Simulation summary

adsorbate-free rutile-type TiO2(110), reaction Ti(acac)3* + Hacac(g) → Ti(acac)4* + H* (on O) at a top Ti atom (originally bonded to 5 O), surface area of 1.15 nm² per cell
functional: rev-vdW-DF2//r2SCAN+rVV10
remark: not checked against measurements; a state may be metastable; crowded by its periodic images; sensitive to the slab's thickness
reaction energy of the ligand's uptake: -0.12 eV

gas-phase addition reaction Rh[MeC(NMe)2](CO)2 + SiH4 → RhH[MeC(NMe)2](SiH3)(CO)2, Me-amd: N,N'-dimethylacetamidinate
functional: ωB97X-D3(BJ)
r_Si–H (broken bond, product geometry): 2.56 Å
Mayer bond order (MBO) of the cleaved Si–H bond in the product: 0.07
r(Rh–Si) for the bond formed in the product: 2.33 Å
Mayer bond order of the product's new rhodium–silicon bond: 0.83
r(Rh–H) for the bond formed in the product: 1.56 Å
Mayer bond order of the product's new rhodium–hydrogen bond: 0.83